First-principles data

We ran RPBE on grain-boundary diffusion of In along the (10-11)[1-210] symmetric tilt boundary of hcp Ru (remark: the same calculation in r2SCAN missed its lab check) and found that its segregation energy from its most stable site in bulk Ru (negative if bound) is -0.34 eV.